Simulation summary

[r²SCAN on HSE06 geometries] monoclinic ZrO2 (P21/c, No. 14), tellurium substituting for oxygen (TeO), charge -1, spin 1/2, on the O site with 3 Zr at a mean 2.09 Å, about C1 symmetry, nucleus: Zr with 7 O at 2.04 to 2.39 Å and 1 Te at 3.41 Å, 4.12 Å from the atom with the most spin (remark: hardly checked against measurements for such a metal; much of the isotropic part may be the PAW potential's error; the isotropic part is numerically unsure by about 3 MHz; the orbital term is left out, and may be large; the isotropic part lacks core polarization; in a test radical the isotropic part was over 25% off the all-electron value): isotropic hyperfine parameter a for zirconium-91 = 3.76 MHz